Calculated properties

triclinic C10H24Cu2N4O8 [P-1], at 0.5 gigapascals
functional: rev-vdW-DF2+U
remark: not the ground state; doubtful
conduction-band effective mass: 4.98 m₀

monoclinic Ge1 O2 Sr2 Te2 [C2/m], at 3 gigapascals
functional: DFT (PBEsol)
conduction-band effective mass: 1.15 m₀

monoclinic Cd3 S1 Te4 Zn2 [Cm]
functional: HSE06 hybrid DFT
conduction-band effective mass: 0.12 m₀

orthorhombic Au2 S1 Se2 Si1 [Cmc2_1]
functional: r²SCAN+rVV10
conduction-band effective mass: 0.58 m₀